formula & symmetry & case & functional & energy of cleavage [J/m²] \\
\hline
PbSn3O4 & P4mm & 2D form, 1 layer thick & PBE+D3(BJ) & 0.52 \\
NbSe2 & P6_3/mmc & 2D form, 1 layer thick & optB88-vdW & 0.43 \\